First-principles data

compound & space group & system & theory & remark & result \\
\hline
monoclinic Zr$_{6}$C$_{5}$(131) surface & C2/m & - & r²SCAN & - & work function 3.43 eV \\
Mg24Ni7VO32 & Pm-3m & - & r2SCAN+U & - & magnetization M 0.08 μB per atom \\
monoclinic Ga$_{4}$HgAs$_{4}$Se & Cm & - & HSE06+D3 & - & E$_{form}$ -0.39 eV/atom \\
α-CsReO4 & I41/amd & - & TASK & - & excess of the minimum direct energy gap over E$_{g}$ (DFT, TASK functional) 0.00 eV \\
Fe4Ga & I4/m & (100) surface & r²SCAN & - & work function 4.18 eV \\
cubic IrBiSe & P2$_{1}$3 & - & the study of doping limits (r2SCAN, against HSE06's band edges) & - & n-type doping limit below the conduction band minimum -0.23 eV; lowest Fermi level attainable by p-type doping, referenced to the VBM -0.36 eV \\
triclinic V$_{7}$HfSr$_{32}$N$_{32}$ & P1 & - & HSEsol & the magnetic order is undecided & maximum local magnetic moment 0.03 μB; magnetic polarization J 0.01 T \\
Ca5In2Sb6 & Pbam & - & HSE06+D3 & - & E$_{form}$ -0.91 eV/atom \\
orthorhombic NiErO$_{3}$ & Pnma & - & r²SCAN & - & elastic shear modulus 93 GPa; Young's modulus 243 GPa \\
tetragonal Al$_{2}$Y$_{4}$O & I4/mmm & - & r2SCAN+rVV10 & - & K$_{0}$ 72 GPa \\
monoclinic CsSbCl$_{4}$ & C2/m & - & r²SCAN & - & r2SCAN high-frequency relative permittivity 3.48 \\
Ag2ZnF4 & Pbam & - & r2SCAN+rVV10 & - & calculated minimum direct band gap 1.32 eV \\
monoclinic Bi$_{3}$Ca$_{2}$Ba$_{2}$(100) surface & C2/m & - & r2SCAN+rVV10 & - & surface formation energy 0.52 J/m2 \\
monoclinic HfY$_{5}$N$_{6}$ & C2/m & - & r²SCAN & - & E$_{form}$ -1.99 eV/atom \\
orthorhombic Al$_{7}$Cu$_{24}$Pd & Imm2 & - & r²SCAN & - & crystallographic density D$_{x}$ 7.81 g/cm³; energy above the convex hull of competing phases 24 meV/atom; energy of cohesion 4.02 eV/atom; density of states at the Fermi level 0.29 per eV per atom \\
hexagonal CoCaOSe & P6$_{3}$mc & - & r2SCAN+rVV10 & - & magnetization M 0.00 μB per atom \\
cubic Sc$_{2}$ZnO$_{4}$ & Fd$\bar{3}$m & - & r2SCAN+rVV10 & - & K$_{0}$ 169 GPa \\
Ni4Pb3Si & P21/m & - & r²SCAN & - & magnetization M 0.00 μB per atom \\
Ta11V4 & P42/mnm & (201) surface & r²SCAN & - & work function 3.92 eV \\
orthorhombic GaTiGe(010) surface & Cmcm & - & RPBE & on (010), O next to Ti, H to Ge and Ti & DFT-RPBE H$_{2}$O dissociation barrier starting from the gas-phase molecule 0.85 eV; RPBE activation energy for H$_{2}$O* dissociation 1.10 eV; E$_{TS}$ for H$_{2}$O dissociation in RPBE 0.85 eV \\
Zr3BeP2 & Pnma & (201) surface & r2SCAN+rVV10 & - & work function 3.78 eV \\
Zr2Ti3Ge4 & Pnma & - & r²SCAN & - & elastic shear modulus 95 GPa; Young's modulus 233 GPa \\
orthorhombic IrNiSi & Pnma & - & OFR2 & - & crystallographic density D$_{x}$ 12.84 g/cm³; density of states at the Fermi level 0.65 per eV per atom \\
AgPbCuTe3 & P21/m & (001) surface & the study of adsorption in HSE06+D4 (starting from r2SCAN+rVV10's structures) & - & CO adsorption energy (HSE06+D4) -0.21 eV \\